Simulation summary

HSE06 gives Cs4CuNi3As4 (space group P1) (remark: doubtful: it includes the strain energy of another functional's geometry) an enthalpy of mixing ΔH_mix from the C2/m end members CsCuAs and CsNiAs of 2.926 meV/atom.